interstitial O in amorphous InGaZnO4 of low density (5.53 g/cm³), charge -2, as an oxide ion, with O bonded to Ga at 1.89 Å, Zn at 1.91 Å, In at 2.09 Å by DFT (r2SCAN) (remark: a learned potential made the glass) -> highest harmonic vibrational frequency of the defect atoms (host fixed) 627 cm⁻¹, Bader partial charge on that oxygen -1.30 e
dissociation of adsorbed SiCH₃ into adsorbed CH₃ and Si on Co(0001) by optB88-vdW//rev-vdW-DF2 (remark: the same calculation in rev-vdW-DF2 missed its lab check) -> reaction barrier measured from the adsorbed reactant 1.37 eV
reaction Ru(PF3)4(g) → Ru(PF3)3(g) + PF3(g) by PBE0-D3(BJ)//ωB97X-D3(BJ) (remark: not checked against measurements; a ground state's spin is unsure) -> 0 K bond dissociation energy 1.93 eV
OH-terminated amorphous SiO2 (4.1 OH nm⁻²), reaction O-H* + HfCl4 → O-HfCl3* + HCl, 1.45 nm² periodic slab model by ωB97M-V//r²SCAN+rVV10 (remark: not checked against measurements; one patch of a glass that a learned potential made; the slab has a lower form) -> ΔEr for forming the adsorbed products from the non-interacting reactants -1.16 eV, reaction energy between isolated reactants and isolated products -0.67 eV, energy of desorption of the volatile product 0.49 eV
polar orthorhombic (Pca21) Hf0.5Zr0.5O2 with Yb on 6.25% of the cation sites and compensating vacancies on 1.56% of the O sites, stress-free, one quasi-random Hf15Zr15Yb2O63 cell, single domain, axis 1 the long one and 3 along the polarization as counted from fluorite by DFT (r2SCAN) (remark: not checked against measurements) -> elastic stiffness constant C44 85 GPa, elastic stiffness constant C55 78 GPa, elastic stiffness constant C66 115 GPa
amorphous indium gallium zinc oxide with an atomic ratio of In:Ga:Zn = 3:1:2, Zn atom (bonded to 4 O at 1.97 to 2.04 Å), non-defective cell, melt-quench realization 3 by r²SCAN with semicore states (remark: such values missed their lab check; a learned potential made the glass) -> nuclear quadrupole coupling constant C_Q of ⁶⁷Zn 14.3 MHz
clean AlAs(110), band of the C-C stretch of CH3 bonded to C (mixed with the rock of CH3 bonded to C; one mode per cell) at the reacting site after the step AsH2C(CH3)3(g) → AsHC(CH3)3* + H* (at two bonded surface atoms (bare Al and bare As)), slab model with a cell area of 1.4 nm² by r²SCAN+rVV10 (remark: not checked against measurements; the product may have lower forms) -> absolute IR intensity A per cell (E-field perpendicular to the surface) 0.3 km/mol
bromine atom adsorbed on an amorphous Al2O3 film surface with 7.2 × 10¹⁴ OH/cm², coverage of 0.90 nm⁻² by r²SCAN+rVV10 (remark: one small patch, and a learned potential made the glass; the surface is metastable, as it has a lower form) -> surface deformation energy 0.14 eV, interaction energy of the deformed adsorbate and surface -1.20 eV, nonlocal dispersion component of E_ads -0.20 eV, zero-point energy change upon adsorption (ΔZPE) 0.01 eV
clean surface of amorphous HfO2, etch step HBr(g) → Br (on 1 Hf) + H (on 1 O) (HBr splitting its H-Br bond, starting over Hf and O), in-plane supercell area: 1.19 nm2 by r²SCAN+rVV10 (remark: one patch of a glass that a learned potential made) -> ZPE correction to the adsorption energy before reaction 0.05 eV, ZPE correction to the reaction energy (separated reactants → product) 0.15 eV
F/Si(111) at a coverage of one F on every top-layer Si atom, etch step (*Si)SiF3 + HCl(g) → *SiH + SiClF3(g) (HCl breaking the last Si-Si back bond; once the site has reacted with 2 F2), lateral cell size: 1.15 nm² by rev-vdW-DF2//r²SCAN+rVV10 (remark: not checked against measurements; an adsorbed atom starts beneath the surface; may include the relief of strain in an etched pit; other bonds change too) -> relative energy of the adsorbed product state (separated reactants = 0) -1.07 eV
lone Pb atom on free-standing graphene with a V3 trivacancy, landing site, 69 atoms in the sheet supercell by r²SCAN+rVV10 -> electron work function at the surface on the atom's side 3.87 eV
the gas-phase dissociative ionization e⁻ + TiCl(OH)3 → Ti(OH)3 + Cl⁺ + 2 e⁻ by PBE0-D3(BJ)//ωB97X-D3(BJ) (remark: not checked against measurements) -> minimum energy thermochemically required for the reaction at 0 K 17.16 eV
clean Mo(110), ordered monolayer of the phosphonic acid C11H25O3P (R-PO(OH)2 → RPO3H* + ½ H2, R = undecyl), areal density 4.77 nm⁻², 1-molecule supercell by rev-vdW-DF2 (remark: this kind of calculation missed its lab check; such tilts were far too large) -> polar angle of the tail axis measured from the substrate normal 33 deg
(0001) surface of β-Si3N4 covered with NH2 (6.0 nm⁻²) and NH (6.0 nm⁻²), reaction N-SiH3* + NH2 → N-SiH2* + NH3 (hydrogen abstraction by a radical; following N-H* + SiH3(NiPr2) → N-SiH3* + HNiPr2; the grafted Si is bonded to one NH of the surface), computational cell spanning 1.50 nm^2 by transition-state theory on r²SCAN+rVV10 (remark: not checked against measurements) -> lg(r/s⁻¹) per vacant site for reaction from the gas phase at 100 °C and 1 Torr 4.5, lg(r/s⁻¹) per vacant site for reaction from the gas phase at 200 °C and 1 Torr 4.2, lg(r/s⁻¹) per vacant site for reaction from the gas phase at 300 °C and 1 Torr 4.1, lg(r/s⁻¹) per vacant site for reaction from the gas phase at 400 °C and 1 Torr 4.0
the reaction NH* + O* → OH* + N* on Al-terminated θ-CuAl2(001) by r²SCAN+rVV10//rev-vdW-DF2 (remark: the same calculation in rev-vdW-DF2 missed its lab check) -> Ea relative to separately adsorbed reactants 2.16 eV
rock salt Al0.67Sc0.33N with Ti on 2.08% of the cation sites and C on 2.08% of the anion sites, stress-free, one quasi-random Al31Sc16TiCN47 cell by DFT (r2SCAN) (remark: the same calculation in r2SCAN+rVV10 missed its lab check) -> energy above the wurtzite phase 138.8 meV per formula unit
4H-SiC (space group P63mc), Li dopant on a Si site (Li_Si), 1×10²⁰ cm⁻³ defects of charge -3 on quasi-cubic Si sites of the 4H lattice, ignoring scattering by free carriers by r²SCAN + T-matrix and Boltzmann transport (remark: this method missed its lab check on dopants that give free carriers; the defect's scattering is probably a little low) -> mean inverse phonon lifetime at 2 THz from defect-induced force-constant changes alone 0.15 ns⁻¹, mean inverse phonon lifetime at 3 THz from defect-induced force-constant changes alone 0.75 ns⁻¹, mean inverse phonon lifetime at 4 THz from defect-induced force-constant changes alone 2.8 ns⁻¹, mean inverse phonon lifetime at 6 THz from defect-induced force-constant changes alone 110 ns⁻¹, mean inverse phonon lifetime at 8 THz from defect-induced force-constant changes alone 110 ns⁻¹, mean inverse phonon lifetime at 12 THz from defect-induced force-constant changes alone 120 ns⁻¹
zinc-blende CdS, La dopant on a Cd site (La_Cd), chemical potentials referenced to the elemental phases by r²SCAN with HSE06 band edges (remark: not checked against measurements) -> defect formation energy with EF halfway between the VBM and CBM -3.37 eV, most stable charge state with the Fermi level at midgap 1 e
a free-standing (001) film of 6 cation layers cut from polar orthorhombic (Pca21) Hf0.5Zr0.5O2, polar axis c, Hf and Zr in alternate planes, 1×2 cell, with 2 × (OH⁻ added on the positive face and H⁺ added on the negative face), doped with 1 Sr for Hf and 1 O vacancy per 53 Å² cell, dopants in the outermost cation layer at the polarization's positive face by r²SCAN+rVV10 (remark: this method missed its lab check; includes a lasting rearrangement of the host; the doped film is only metastable with the dopants in the middle) -> segregation energy from the film's middle (negative if favorable) -1.375 eV per Sr
one F atom replacing one O atom in amorphous In-Ga-Zn oxide (In:Ga:Zn atomic ratio 2:3:1), O site with bonds of 1.91 Å to Ga, 1.95 and 1.98 Å to Zn and 2.20 Å to In before substitution by DD-PBE0 (remark: a learned potential made the glass; not checked against measurements; one site in one model; a lower form of another sort isn't counted) -> reaction energy for filling the oxygen vacancy with ½F2 (charge state 0 → +1, Fermi level at the CBM, negative if favorable) -2.93 eV, reaction energy for filling the oxygen vacancy with ½F2 (charge state +2 → +1, Fermi level at the CBM, negative if favorable) -4.83 eV
the gas-phase dissociative ionization e⁻ + Cu(acac)(CO) → Cu(acac)⁺ + CO + 2 e⁻, acac: acetylacetonato by PBE0-D3(BJ)//ωB97X-D3(BJ) (remark: not checked against measurements; the double hybrid and the other functionals disagree) -> minimum energy thermochemically required for the reaction at 0 K 9.12 eV
NiSi (space group Pnma), C atoms randomly occupying interstitial sites, 3.1 defects per 100 lattice sites, starting position selected by DFT screening by DFT (PBEsol) (remark: the interstitials may not be on their most stable site) -> theoretical density 6.01 g/cm³, relative volume difference from the pristine crystal with the same number of sites (uncertain by 0.5 percentage points or more) 2.2 %
isolated neutral Zr–Mo diatomic system, lowest state identified, spin-unrestricted SCF by scalar-relativistic MP2 (remark: unlike r2SCAN's) -> number of spin-up minus spin-down electrons with the atoms 2 Å apart 0.00
CH2C(CH2)O adsorbed on Ir(111) by RPBE//rev-vdW-DF2 (remark: the same calculation in rev-vdW-DF2 missed its lab check) -> E_f [CH4(g)/H2O(g)/H2(g) reference] 3.70 eV